compound  symmetry  case  functional  remark  result
rhombohedral In4GaAl2P7  No. 160  -3% strain applied along the [0001] axis  MACE-MPA-0+D3(BJ) (machine-learned potential)  -  strain energy E_s 8.237 meV per atom; uniaxial stress (tension positive) -3.706 GPa
trigonal ordered Ge0.25Si0.75  No. 156  ε_biax = -1% in the (10-10) plane  PBE  -  strain energy E_s 2.600 meV per atom; mean in-plane stress σ_∥ (positive = tensile) -1.988 GPa
tetragonal NaLuO2  No. 141  ε_biax = +1.5% in the (001) plane  PBE  -  strain energy E_s 4.387 meV per atom; mean in-plane stress σ_∥ (positive = tensile) 3.692 GPa
rhombohedral ordered BiSbSe0.5Te2.5  No. 160  ε_biax = -2.25% in the (0001) plane  PBE+D3(BJ)  -  strain energy E_s 7.384 meV per atom; mean in-plane stress σ_∥ (positive = tensile) -1.698 GPa
rhombohedral Mg2CdZn3O6  No. 146  uniaxial strain ∥ [0001]: +2.4%, transverse dimensions constant  PBEsol  -  strain energy E_s 3.744 meV per atom; uniaxial stress (tension positive) 4.059 GPa
KLaNBr  R3m  +1.6% biaxial strain in the (11-20) plane, other dimensions held  AM05  -  strain energy E_s 3.747 meV per atom; mean in-plane stress σ_∥ (positive = tensile) 1.421 GPa
rhombohedral ordered In0.4Ga0.6As  No. 160  ε_biax = -2% in the (0001) plane  PBE  -  strain energy E_s 8.354 meV per atom; mean in-plane stress σ_∥ (positive = tensile) -2.567 GPa
cubic Ti3Ag  No. 221  ε_biax = -1% in the (001) plane  EAM (force field)  -  strain energy E_s 0.717 meV per atom; mean in-plane stress σ_∥ (positive = tensile) -0.824 GPa
trigonal ordered InTe0.5Se0.25S0.25  No. 156  ε_biax = +1.5% in the (0001) plane, all other strains zero  vdW-DF-C09  -  strain energy E_s 3.249 meV per atom; mean in-plane stress σ_∥ (positive = tensile) 1.093 GPa
rhombohedral ordered Ga0.4Al0.6P0.2Sb0.8  No. 160  ε_biax = -1% in the (0001) plane  r2SCAN  -  strain energy E_s 2.406 meV per atom; mean in-plane stress σ_∥ (positive = tensile) -1.383 GPa
monoclinic HfO2  P21/c  +1% biaxial strain in the (001) plane  PBE  doubtful  strain energy E_s 2.725 meV per atom
monoclinic ordered Ta0.5Nb0.5P  No. 5  ε_biax = -1% in the (010) plane  LDA  -  strain energy E_s 4.017 meV per atom; mean in-plane stress σ_∥ (positive = tensile) -4.256 GPa
cubic ReO3  Pm-3m  +1.5% biaxial strain in the (110) plane  PET-OMat-S (machine-learned potential)  -  strain energy E_s 7.726 meV per atom; mean in-plane stress σ_∥ (positive = tensile) 5.953 GPa
rhombohedral ordered InGa0.5Al0.5O3  No. 146  uniaxial strain ∥ [11-20]: +3%, transverse dimensions constant  PBEsol  -  strain energy E_s 9.469 meV per atom; uniaxial stress (tension positive) 9.671 GPa
hexagonal ordered CsZnCl1.5Br1.5  No. 187  ε_biax = +2.4% in the (10-10) plane, all other strains zero  PBEsol+D3(BJ)  -  strain energy E_s 4.917 meV per atom; mean in-plane stress σ_∥ (positive = tensile) 1.145 GPa
Sr2RuNbO6  P4/mmm  -1% uniaxial strain along [110]  MACE-MPA-0 (machine-learned potential)  -  strain energy E_s 0.717 meV per atom; uniaxial stress (tension positive) -1.731 GPa